Simulation summary

rev-vdW-DF2 gives Si-terminated tetragonal MoSi2(112) with subsurface interstitial H (1.2 H atoms/nm², most stable site up to 2.15 Å deep) a h_H above the clean-surface top atomic plane of -2.72 Å, a nearest-neighbor H–Si distance of 1.75 Å, a nearest-neighbor H–Mo distance of 1.78 Å and a Bader charge on H of -0.53 e.
rev-vdW-DF2 gives the TS geometry for migration of atomic hydrogen into Cu(110) (1.8 H atoms/nm², between its most stable site up to 2.15 Å deep and that 2.15 to 4.3 Å deep) a h_H above the clean-surface top atomic plane of -4.46 Å, a nearest-neighbor H–Cu distance of 1.61 Å and a Bader charge on H of -0.22 e.
rev-vdW-DF2 gives a subsurface H interstitial in NiAl(110) (Al/Ni termination) (1.4 H atoms/nm², most stable site up to 2.15 Å deep) a h_H above the clean-surface top atomic plane of -1.99 Å, a nearest-neighbor H–Ni distance of 1.60 Å and a Bader charge on H of -0.56 e.
rev-vdW-DF2 gives the transition state for diffusion of H into the Si-terminated tetragonal WSi2(112) surface (the most weakly bound atom of an adsorbed layer of 9.7 H atoms/nm² (8 per cell), with the others left on the surface, between its most stable site up to 2.15 Å deep and that 2.15 to 4.3 Å deep) a h_H above the clean-surface top atomic plane of -3.28 Å, a nearest-neighbor H–W distance of 1.75 Å, a nearest-neighbor H–Si distance of 1.79 Å, a minimum separation between this H and the remaining H adatoms of 4.50 Å and a Bader charge on H of -0.56 e.